First-principles data

compound  symmetry  theory  result
HgP2  P6_3/mmc, hexagonal  r2SCAN+rVV10  magnetization M 0.00 Bohr magnetons per atom
Hg2CdSe2S  Imm2  r2SCAN+rVV10  ρ_calc 7.05 g cm⁻³; energy relative to competing phases 38 meV/atom; crystal binding energy relative to isolated atoms 2.28 eV/atom